First-principles data

low-density a-InGaZnO4 (ρ = 5.24 g/cm³), Zn atom (bonded to 4 O; 2.72 Å from the defect) at an O vacancy holding one H (charge -1; as H on metal; the missing O was bonded to 1 In, 1 Ga and 1 Zn; nearest metals Ga at 1.8 Å, Zn at 2.1 Å, In at 2.3 Å, Zn at 2.9 Å and Zn at 3.2 Å); r2SCAN meta-GGA (remark: not checked against measurements; a learned potential made the glass; it may ionize in a larger cell; metals trap two of the electrons, and in HSE06 such forms are almost never as stable as charge +1; without the cell's charged background, about 0.2 eV higher per unit of positive charge; with the core hole its sign may differ); Zn 1s binding energy shift in the initial-state approximation, relative to the Zn mean in the pristine film: 0.42 eV; Zn 1s BE shift (initial state only, same atom, defective minus pristine): 0.16 eV
amorphous indium gallium zinc oxide with an atomic ratio of In:Ga:Zn = 1:1:4, Zn atom (bonded to 4 O; 3.93 Å from the defect) at an O vacancy holding one H (charge -1; as H on metal; the missing O was bonded to 4 Zn; nearest metals Zn at 1.5 Å, Zn at 1.7 Å, In at 2.1 Å, Zn at 2.7 Å and Zn at 3.3 Å); r2SCAN meta-GGA (remark: not checked against measurements; a learned potential made the glass; it may ionize in a larger cell; metals trap two of the electrons, and in HSE06 such forms are almost never as stable as charge +1; without the cell's charged background, about 0.2 eV higher per unit of positive charge; with the core hole its sign may differ); Zn 1s binding energy shift in the initial-state approximation, relative to the Zn mean in the pristine film: 0.03 eV; Zn 1s BE shift (initial state only, same atom, defective minus pristine): 0.08 eV
amorphous gallium zinc oxide with an atomic Ga:Zn ratio of 1:2, Zn atom (bonded to 4 O; 3.31 Å from the defect) at an O vacancy (charge 0; the missing O was bonded to 2 Ga and 2 Zn; nearest metals Ga at 1.6 Å, Ga at 1.7 Å, Zn at 2.6 Å, Zn at 2.8 Å and Zn at 3.3 Å); r2SCAN meta-GGA (remark: not checked against measurements; a learned potential made the glass; includes a lasting rearrangement of the glass; with the core hole its sign may differ); Zn 1s binding energy shift in the initial-state approximation, relative to the Zn mean in the pristine film: -0.02 eV; Zn 1s BE shift (initial state only, same atom, defective minus pristine): -0.05 eV
amorphous indium zinc oxide with an atomic In:Zn ratio of 2:1, Zn atom (neighbours O at 1.85, 1.92, 2.01 and 2.48 Å; nearest metal Zn at 2.98 Å; 1.92 Å from the defect) at an O vacancy (charge +2; the missing O was bonded to 3 In and 1 Zn; nearest metals Zn at 1.9 Å, In at 2.3 Å, In at 2.6 Å, In at 2.7 Å and In at 3.2 Å); r2SCAN meta-GGA (remark: not checked against measurements; a learned potential made the glass; without the cell's charged background, about 0.2 eV higher per unit of positive charge; with the core hole its sign may differ); Zn 1s binding energy shift in the initial-state approximation, relative to the Zn mean in the pristine film: 0.65 eV; Zn 1s BE shift (initial state only, same atom, defective minus pristine): 0.78 eV
amorphous gallium zinc oxide with an atomic Ga:Zn ratio of 1:5, Zn atom (bonded to 4 O and 1 H; to 4 O without the defect; 2.01 Å from the defect) at interstitial H (charge -1; as H on metal; nearest metals Zn at 1.7 Å, Zn at 2.0 Å, Zn at 2.2 Å, Zn at 3.0 Å and Ga at 3.2 Å); r2SCAN meta-GGA (remark: not checked against measurements; a learned potential made the glass; usually not the lowest form at this charge; without the cell's charged background, about 0.2 eV higher per unit of positive charge; with the core hole its sign may differ); Zn 1s binding energy shift in the initial-state approximation, relative to the Zn mean in the pristine film: -0.35 eV; Zn 1s BE shift (initial state only, same atom, defective minus pristine): -0.09 eV
amorphous indium zinc oxide with an atomic In:Zn ratio of 1:3, Zn atom (bonded to 4 O; 2.59 Å from the defect) at an O vacancy holding one H (charge -1; as H on metal; the missing O was bonded to 1 In and 3 Zn; nearest metals In at 1.4 Å, Zn at 1.8 Å, Zn at 2.1 Å, Zn at 2.7 Å and Zn at 3.3 Å); r2SCAN meta-GGA (remark: not checked against measurements; a learned potential made the glass; it may ionize in a larger cell; metals trap two of the electrons, and in HSE06 such forms are almost never as stable as charge +1; without the cell's charged background, about 0.2 eV higher per unit of positive charge; with the core hole its sign may differ); Zn 1s binding energy shift in the initial-state approximation, relative to the Zn mean in the pristine film: -0.28 eV; Zn 1s BE shift (initial state only, same atom, defective minus pristine): -0.36 eV
amorphous indium gallium zinc oxide with an atomic ratio of In:Ga:Zn = 2:1:1, Zn atom (bonded to 4 O; 3.49 Å from the defect) at an O vacancy (charge 0; the missing O was bonded to 2 Ga and 1 Zn; nearest metals Zn at 1.5 Å, Ga at 1.6 Å, Ga at 2.3 Å, Ga at 2.5 Å and Ga at 3.4 Å); r2SCAN meta-GGA (remark: not checked against measurements; a learned potential made the glass; with the core hole its sign may differ); Zn 1s binding energy shift in the initial-state approximation, relative to the Zn mean in the pristine film: 0.15 eV; Zn 1s BE shift (initial state only, same atom, defective minus pristine): -0.04 eV
amorphous indium gallium zinc oxide with an atomic ratio of In:Ga:Zn = 5:1:6, Zn atom (bonded to 3 O and 1 H; to 4 O without the defect; 1.72 Å from the defect) at an O vacancy holding one H (charge +1; as H on metal; the missing O was bonded to 1 In, 1 Ga and 1 Zn; nearest metals Zn at 1.8 Å, Ga at 2.0 Å, In at 2.7 Å, Zn at 3.3 Å and Zn at 3.4 Å); r2SCAN meta-GGA (remark: not checked against measurements; a learned potential made the glass; without the cell's charged background, about 0.2 eV higher per unit of positive charge; with the core hole its sign may differ); Zn 1s binding energy shift in the initial-state approximation, relative to the Zn mean in the pristine film: 0.57 eV; Zn 1s BE shift (initial state only, same atom, defective minus pristine): 0.61 eV